Compound & Space group & System & Functional & Calculated direct gap E$_g$,dir [eV] \\
\hline
KLaS2 & R-3m & +3% uniaxial strain along [1-100] & DD-RSH-CAM+SOC & 4.508 \\